formula, space group, case, method, E_vac − E_VBM [eV]
Ba3Sr3As2P4, "P-62m, No. 189", "(10-11) face, terminated by a half-occupied layer of Sr over Ba, from the bulk band edges", r2SCAN+rVV10, 2.77
KAlAs2O7, "P-1, No. 2", "(010) face, terminated by a half-occupied layer of K2O2 over AsO, from the bulk band edges", HSE06, 7.61